Calculated properties

diamond (C), ($\mathrm{B_{C}}$–$\mathrm{O_{C}}$) defect complex | r²SCAN | lowest energy found at a separation of 2.52 Å relative to the nearest-neighbor pair (charge state +1) 1.75 eV | lowest energy found at a separation of 2.95 Å relative to the nearest-neighbor pair (charge state +1) 1.98 eV | lowest energy found at a separation of 3.56 Å relative to the nearest-neighbor pair (charge state +1) 2.30 eV
cubic BN, ($\mathrm{C_{N}}$–$\mathrm{Si_{B}}$) defect complex | r²SCAN | lowest energy found at a separation of 2.99 Å relative to the nearest-neighbor pair (charge state 0) 0.25 eV